DFT results

(111)-oriented polar orthorhombic HfO₂ (space group Pca2_1) between short-circuited (0001)-oriented ruthenium electrodes, 6 cation planes thick, hcp Ru strained to fit the film, abrupt single-domain model, polarization counted from cubic fluorite, polarized from bottom to top, with one O vacancy just under cation plane 3 from the bottom (by its place in the cubic fluorite), on a site that is threefold in the bulk, one per 45 Å², neutral cell
functional: RPBE on r2SCAN+rVV10 geometries
remark: not checked against measurements
uncorrected vacancy formation energy referenced to O₂ at 0 K: 5.83 eV